RPBE predicts that H at the symmetric Σ5 (210)[001] tilt GB in W (bcc) (1.11 solute atoms per nm²) (remark: the same calculation in r2SCAN missed its lab check) has a minimum segregation energy over all sites, relative to the most stable bulk W site (negative if bound) of -0.97 eV.